First-principles data

According to PBE, the (11-20) surface of PtSeTe (P3m1) (3.9 Å film) has an E_vac − E_VBM of 4.16 eV.
According to PBEsol, an atomically thin sheet of trigonal PtS2 (P-3m1, No. 164) (2 layers) has an E_vac − E_VBM of 5.35 eV.
At the PW91 level, the (11-20) surface of Ga2NP (P3m1) (5.3 Å film) shows an E_vac − E_VBM of 5.44 eV.
According to r²SCAN, rhombohedral Mg2SSe(11-20) surface (R3m, No. 160) (8.3 Å film) has an E_vac − E_VBM of 6.55 eV.